First-principles data

hybrid DFT (HSE06) run on interstitial hydrogen near the interface between HfO2 and Si(001), 0.1 Å into the amorphous HfO2 from interface 2, the lower (001) face of Si against HfO2, bonded to 2 Si at charge +1, bonded to 1 Si at charge -1 (remark: one site in one model; a metastable level; its rebonding leaves an atom further out short of a bond; this method missed its lab check; includes rebonding) finished: optical (vertical) transition level ε_opt(0→+1) above the valence band edge of Si = 0.07 eV, Franck-Condon shift in the final state of the 0 → +1 charge transition = 0.63 eV, total mass-weighted displacement, +1/0 = 10.7 amu^½ Å
hybrid DFT (HSE06) run on an O vacancy near the interface of HfO2/SiO2 on Si(001), 0.9 Å into the amorphous HfO2 from interface 3, the second interface of SiO2 with HfO2, at a site bonded to 2 Hf + 1 Si (remark: one site in one model; one charge is only metastable; this method missed its lab check) finished: optical (vertical) transition level ε_opt(+1→0) above the valence band edge of Si = 1.40 eV, Franck-Condon shift in the final state of the +1 → 0 charge transition = 1.68 eV, total mass-weighted displacement, +1/0 = 6.5 amu^½ Å
hybrid DFT (HSE06) run on interstitial Si near the interface of Si4O5N2 on Si(001), in a-Si4O5N2, 0.3 Å from interface 1, nearest neighbours 1 N + 3 Si (q = +2) and 1 O + 2 Si (q = -2) (remark: one site in one model; one charge is only metastable; includes a wider rearrangement of the stack; the defect moves or rebonds away from this site; a charge may be bound only by the small cell; this method missed its lab check; includes rebonding) finished: optical (vertical) transition level ε_opt(-2→-1) above the valence band edge of Si = 1.04 eV, Franck-Condon shift in the final state of the -2 → -1 charge transition = 0.59 eV, total mass-weighted displacement, -1/-2 = 16.0 amu^½ Å
hybrid DFT (HSE06) run on interstitial H atom close to the interface between SiO2 and Si(001) (model no. 2), 7.0 Å into Si from interface 2, 2 Si bonds at q = +1, 1 Si bonds at q = -1 (remark: one site in one model; a metastable level; this method missed its lab check) finished: optical (vertical) transition level ε_opt(+1→0) above the valence band edge of Si = 0.92 eV, Franck-Condon shift in the final state of the +1 → 0 charge transition = 0.07 eV, optical (vertical) transition level ε_opt(0→+1) above the valence band edge of Si = 0.77 eV, Franck-Condon shift in the final state of the 0 → +1 charge transition = 0.08 eV, total mass-weighted displacement, +1/0 = 1.0 amu^½ Å
hybrid DFT (HSE06) run on interstitial hydrogen near the interface between Al2O3 and Si(001), 0.2 Å into the amorphous Al2O3 from interface 1, the upper (001) face of Si against Al2O3, bonded to 1 O at charge +1, bonded to 1 Si at charge -1 (remark: one site in one model; a metastable level; its rebonding leaves an atom further out short of a bond; this method missed its lab check; includes rebonding) finished: optical (vertical) transition level ε_opt(0→-1) above the valence band edge of Si = 1.38 eV, Franck-Condon shift in the final state of the 0 → -1 charge transition = 0.95 eV, total mass-weighted displacement, 0/-1 = 12.0 amu^½ Å